Computed values

Compound & System & Method & Remark & Result \\
\hline
Sb_Ge substitutional impurity at the NiGe(212)∥Ge(001) interface & 1.55×10¹⁴ per cm² & r2SCAN & the contact is strongly strained; an idealized interface; this method failed its lab check & energy at the Ge site in bulk NiGe relative to the main interface site 0.58 eV \\
Zr3GeO8 (001)/SrZn2P2 (0001) interface & - & r2SCAN+rVV10 & - & ideal work of separation (W_sep) 0.48 J/m²; shortest nearest-neighbor distance across the interface 2.24 Å; interfacial dipole shift -0.59 eV \\
V3Sb (100)/KAlF4 (001) interface & - & r2SCAN+rVV10 & - & shortest nearest-neighbor distance across the interface 2.38 Å; interfacial dipole shift 2.85 eV \\
R-3m KErS2(10-11) on R-3m Bi2Te2S(0001) & - & r2SCAN+rVV10 & - & ideal work of separation (W_sep) 0.22 J/m²; shortest nearest-neighbor distance across the interface 3.31 Å; interfacial dipole shift -0.65 eV \\